- gallium mononitride, Fe–O complex (Fe_Ga–O_N), charge 0, spin 2, about Cs symmetry, nucleus: Ga with 4 N at 1.91 to 1.96 Å, 3.2 Å from the atom with the most spin, mean of 2 alike: hybrid DFT (HSE06) (remark: the isotropic part lacks core polarization) gallium-69 hyperfine parameter along the principal axis of weakest coupling 7.21 MHz, middle principal value of A(⁶⁹Ga) by magnitude 8.00 MHz, ⁶⁹Ga principal hyperfine coupling constant (largest in magnitude) 9.66 MHz
- β-gallia, Ti–H complex (Ti_Ga–H_i), charge +1, spin 1/2, on the Ga site with 6 O at a mean 2.00 Å, about C1 symmetry, nucleus: Ga with 4 O at 1.83 to 1.88 Å, 3.46 Å from the atom with the most spin: hybrid DFT (HSE06) (remark: rough, as it's sensitive to the k-mesh; the isotropic part lacks core polarization) gallium-69 hyperfine parameter along the principal axis of weakest coupling 15.5 MHz, middle principal value of A(⁶⁹Ga) by magnitude 15.9 MHz, ⁶⁹Ga principal hyperfine coupling constant (largest in magnitude) 17.9 MHz